DFT results

## low-density non-crystalline InGaZnO₄ (mass density 5.24 g/cm³), Ga atom (neighbours O at 1.78, 1.86, 1.88 and 1.93 Å; nearest metal Zn at 2.75 Å), no defects, quench #8
LAK ΔSCF on r2SCAN geometries results
remark: not checked against measurements; a learned potential made the glass
Ga 2p core-level binding energy shift relative to the Ga average in the defect-free film: -0.11 eV

## gallium zinc oxide (amorphous, 2 Ga per 1 Zn), Ga atom (with a share of the trapped electrons; neighbours O at 1.90, 1.98, 2.03 and 2.18 Å; nearest metal Ga at 2.53 Å; 1.55 Å from the defect) at an O vacancy holding one H (charge -1; as H on metal; the missing O was bonded to 3 Ga; nearest metals Ga at 1.4 Å, Ga at 1.6 Å, Ga at 2.2 Å, Ga at 3.4 Å and Zn at 3.4 Å)
LAK ΔSCF on r2SCAN geometries results
remark: not checked against measurements; a learned potential made the glass; metals trap two of the electrons, and in HSE06 such forms are almost never as stable as charge +1; without the cell's charged background, about 0.2 eV higher per unit of positive charge
Ga 2p core-level binding energy shift relative to the Ga average in the defect-free film: -0.41 eV